[scalar-relativistic r2SCAN] isolated neutral P–Rh atom pair, lowest electronic state found: highest occupied molecular orbital energy at a separation of 1.1 Å = -4.07 eV, highest occupied molecular orbital energy at a separation of 1.2 Å = -4.21 eV, highest occupied molecular orbital energy at a separation of 1.3 Å = -4.05 eV, highest occupied molecular orbital energy at a separation of 1.4 Å = -4.45 eV, highest occupied molecular orbital energy at a separation of 1.5 Å = -4.56 eV, highest occupied molecular orbital energy at a separation of 1.6 Å = -4.63 eV
[scalar-relativistic r2SCAN] isolated neutral Ge–Rb atom pair, lowest electronic state found: highest occupied molecular orbital energy at a separation of 0.7 Å = -2.84 eV, highest occupied molecular orbital energy at a separation of 0.8 Å = -2.76 eV, highest occupied molecular orbital energy at a separation of 0.9 Å = -2.81 eV, highest occupied molecular orbital energy at a separation of 1 Å = -2.87 eV, highest occupied molecular orbital energy at a separation of 1.1 Å = -2.90 eV, highest occupied molecular orbital energy at a separation of 1.2 Å = -2.92 eV
[scalar-relativistic r2SCAN] an isolated pair of neutral Na and Pd atoms, lowest electronic state found: highest occupied molecular orbital energy at a separation of 1.8 Å = -3.92 eV, highest occupied molecular orbital energy at a separation of 2 Å = -3.80 eV, highest occupied molecular orbital energy at a separation of 2.2 Å = -3.61 eV
[scalar-relativistic r2SCAN] isolated neutral Sr–Sb atom pair, lowest electronic state found: highest occupied molecular orbital energy at a separation of 2.2 Å = -3.96 eV, highest occupied molecular orbital energy at a separation of 2.4 Å = -3.58 eV, highest occupied molecular orbital energy at a separation of 2.6 Å = -3.70 eV, highest occupied molecular orbital energy at a separation of 2.8 Å = -3.50 eV